First-principles data

At the DD-PBE0 on HSE06 geometries level, a defect pair of a scandium-on-aluminum substitution and a sulfur-on-nitrogen substitution (ScAl–SN) in aluminum nitride (charge 0, spin 1/2, about Cs symmetry, nucleus: S with 3 Al at 2.19 Å and 1 Sc at 2.39 Å, part of the defect, 2.39 Å from the atom with the most spin) (remark: the isotropic part lacks core polarization) shows an isotropic component of the sulfur-33 hyperfine interaction of -11.8 MHz and a uniaxial hyperfine constant (A∥ − a)/2 of sulfur-33 of -0.47 MHz.
According to DD-PBE0 on HSE06 geometries, a defect pair of a sulfur-on-oxygen substitution and a barium-on-hafnium substitution (SO–BaHf) in monoclinic hafnium oxide (P2$_{1}$/c, #14) (charge -1, spin 1/2, on the O site with 3 Hf at a mean 2.08 Å, about C1 symmetry, nucleus: S with 2 O at 2.31 to 2.54 Å, 3 Hf at 2.45 to 2.71 Å and 1 Ba at 2.97 Å, part of the defect and with the most spin) (remark: this charge is never the stable one; the isotropic part lacks core polarization) has an isotropic component of the sulfur-33 hyperfine interaction of 30.4 MHz and a uniaxial hyperfine constant (A∥ − a)/2 of sulfur-33 of 60.2 MHz.
At the r²SCAN on HSE06 geometries level, a defect pair of a vacant nitrogen site and a sulfur-on-nitrogen substitution (VN–SN) in c-boron nitride (charge +1, spin 1/2, about Cs symmetry, nucleus: S with 4 B at 1.79 to 1.87 Å, part of the defect, 2.95 Å from the atom with the most spin) (remark: a lower, rearranged state exists; the isotropic part lacks core polarization) shows an isotropic component of the sulfur-33 hyperfine interaction of 7.90 MHz and a uniaxial hyperfine constant (A∥ − a)/2 of sulfur-33 of 1.90 MHz.